Formula & Space group & Theory & Bulk modulus [GPa] \\
\hline
ordered TiZn$_{0.75}$Hg$_{0.25}$ & I4/mmm & GGA-PBEsol & 120 \\
CdZn4S5 & R3m & GGA-PBEsol & 74 \\
ordered Ca$_2$Se$_{0.5}$S$_{2.5}$ & Cm & PET-OMAD-S (machine-learned potential) & 49 \\
MoSeTe & Pm & rVV10 & 41 \\
TaTi$_3$CN$_3$ & P4mm & GGA-PBEsol & 305 \\
GaAl$_2$P$_2$As & I-4m2 & PBEsol+D3(BJ) & 87 \\
lanthanum gallium selenide LaGaSe$_2$ & R-3m & WC & 41 \\
ordered Sn$_{0.25}$Ge$_{0.25}$Si$_{0.5}$O$_2$ & Cmm2 & HSE & 264 \\